Computed values

PBEsol predicts that Ba6HfZr3O14 [Amm2] has an energy of mixing from Ba3Hf2O7 and Ba3Zr2O7 in the I4/mmm structure of 0.091 meV/atom.
HSE06 predicts that ZrHfBa3O7 [Cmcm] (remark: doubtful: it includes the strain energy of another functional's geometry) has an energy of mixing from Ba3Hf2O7 and Ba3Zr2O7 in the I4/mmm structure of -0.117 meV/atom.
HSE06 predicts that ordered Ba3Hf1.5Zr0.5O7 [Amm2] (remark: doubtful: it includes the strain energy of another functional's geometry) has an energy of mixing from Ba3Hf2O7 and Ba3Zr2O7 in the I4/mmm structure of 0.139 meV/atom.